* Ca3In3Si2TaO14 (P321): SCAN+rVV10 (remark: doubtful: it includes the strain energy of another functional's geometry) formation energy -2.8 eV/atom